Computed values

When the sodium scandium zinc phosphide NaScZn4P4 (P2/m) is calculated with r²SCAN, the polycrystalline transverse sound velocity is 3.450 km/s and the θD from elastic constants is 436.4 K. When the Co-Cu-Al compound CoCuAl2 (R3m) is calculated with GGA-PBEsol, the Drude plasma energy ħω_p along the c axis is 5.598 eV, the ρ0λ averaged over transport directions is 8.891 10⁻¹⁶ Ω m², the ρλ figure of merit for basal-plane transport is 8.977 10⁻¹⁶ Ω m² and the ρλ along the c-axis is 8.724 10⁻¹⁶ Ω m². We ran GGA-PBEsol on FePtNi2 (Pmmm) (-0.8% biaxial strain in the (001) plane) and found that its average volume per atom is 11.8 Å^3/atom. We ran PET-OMat-S (machine-learned potential) on MoSi2-type AlAu2 (I4/mmm) (-3% uniaxial strain parallel to [001]) and found that its softest optical mode frequency at q = 0 (negative if unstable) is 83.78 cm^-1.